Calculated properties

GGA-PBE gives Ti₂TaPd₃SiGe₂ [Pm] (remark: doubtful: it includes the strain energy of another functional's geometry) an energy of mixing from Ti2TaPd3Ge3 and Ti2TaPd3Si3 in the Amm2 structure of -0.468 meV/atom.